DFT results

crystal & case & method & remark & E_seg relative to a substitutional site in bulk Cu (negative if bound) [eV] \\
\hline
hafnium at the Σ5 (210)[001] symmetric tilt grain boundary in fcc copper & substitutional at the most open Cu site, one solute per 0.86 nm² & DFT-r2SCAN & this method missed its lab check & -0.86 \\